{"formula": "trigonal In2SnGeTe6", "sg": "P31m, trigonal", "xc": "optB88-vdW", "InGeTe3–InSnTe3 mixing energy (P-31m endmembers as reference) [meV atom⁻¹]": 1.939}